First-principles data

According to mBJ, Ag2 Cu1 I1 S3 Te1 (Cm) (remark: doubtful) has an electron effective mass m* of 0.47 m0. At the PBEsol+D3(BJ) level, 2H-AuAlO$_{2}$ (P6$_{3}$/mmc) shows a theoretical direct band gap of 1.720 eV.